Computed values

compound  case  functional  remark  ¹⁷O quadrupole coupling constant (C_Q) [MHz]  electric field gradient asymmetry parameter
amorphous InGaZnO4 of low density (5.24 g/cm³)  O atom (bonded to 1 In and 2 Ga; to 1 In, 2 Ga and 1 Zn without the defect; 3.97 Å from the defect) at an O vacancy holding one H (charge +1; as H on metal; the missing O was bonded to 2 In and 2 Zn; nearest metals In at 2.0 Å, Zn at 2.2 Å, In at 2.2 Å, Zn at 2.3 Å and Ga at 3.4 Å)  r2SCAN  such values missed their lab check; a learned potential made the glass; the sign means little, as η is near 1  4.52  0.94